amorphous InGaZnO$_4$ generated with a cooling rate of 3 K/ps, In atom (bonded to 6 O; 2.52 Å from the defect) at an O vacancy holding one H (charge -1; as H on metal; the missing O was bonded to 2 Ga and 1 Zn; nearest metals Ga at 1.6 Å, Zn at 1.7 Å, Ga at 2.1 Å, Ga at 3.1 Å and Zn at 3.5 Å) / r²SCAN (remark: such values missed their lab check, which had only other elements; a learned potential made the glass; it may ionize in a larger cell; metals trap two of the electrons, and in HSE06 such forms are almost never as stable as charge +1) / ¹¹⁵In NQCC (C_Q): 257 MHz / EFG tensor asymmetry: 0.22
amorphous In-Ga-Zn oxide (In:Ga:Zn = 4:2:3), In atom (bonded to 5 O; 3.22 Å from the defect) at interstitial H (charge -1; as H on metal; nearest metals Zn at 1.6 Å, Zn at 2.0 Å, Ga at 2.5 Å, In at 3.2 Å and In at 3.2 Å) / HSE06 on r2SCAN geometries (remark: such values missed their lab check, which had only other elements; a learned potential made the glass; usually not the lowest form at this charge) / ¹¹⁵In NQCC (C_Q): -141 MHz
non-crystalline In$_2$O$_3$, In atom (bonded to 5 O and 1 H; to 5 O without the defect; 2.34 Å from the defect) at an O vacancy holding one H (charge +1; as H on metal; the missing O was bonded to 3 In; nearest metals In at 2.3 Å, In at 2.7 Å, In at 2.8 Å, In at 2.8 Å and In at 3.6 Å) / HSE06 on r2SCAN geometries (remark: such values missed their lab check, which had only other elements; a learned potential made the glass) / ¹¹⁵In NQCC (C_Q): 224 MHz
amorphous In-Ga-Zn oxide (In:Ga:Zn = 3:2:1), In atom (bonded to 5 O at 2.04 to 2.24 Å), defect-free, quenched sample 2 / LAK on r2SCAN geometries (remark: such values missed their lab check, which had only other elements; a learned potential made the glass) / ¹¹⁵In NQCC (C_Q): -252 MHz